DFT results

crystal & space group & method & remark & formation enthalpy [eV/atom] \\
\hline
LiLu4AlS8 & F-43m & DFT (PBEsol) & - & -1.80 \\
Sn3Ge5 & Pm & PET-OMAD-S (machine-learned potential) & - & 0.08 \\
CdCrBO4 & Ccc2 & PBE+U & - & -2.08 \\
TiMo₃S₈ & P6̄m2, no. 187 & r²SCAN+D3(BJ) & - & -1.13 \\
BaSrHf2O6 & P4/mmm & DFT-LDA & - & -3.95 \\
In₂BAlN₄ & P3m1, no. 156 & SevenNet-0 (machine-learned potential) & - & -0.22 \\
Ba₃Y₂S₆ & I4/mmm, no. 139 & PET-MAD-S 1.6+D3(BJ) (machine-learned potential) & - & -2.48 \\
MnFe₃ & P6̄m2, no. 187 & MACE-MPA-0 (machine-learned potential) & - & 0.04 \\
LiAlPCl & P63mc & PET-MAD-S 1.6 (machine-learned potential) & - & -0.35 \\
Ag2CuIn & Pmn21 & PBE+D3 & - & -0.09 \\
Ni₄GeSi & P6̄m2, no. 187 & DFT (PBE) & doubtful: it includes the strain energy of another functional's geometry & -0.35 \\
Sr₃SnTi₂O₉ & P4/mmm, no. 123 & LAK & doubtful: it includes the strain energy of another functional's geometry & -3.18 \\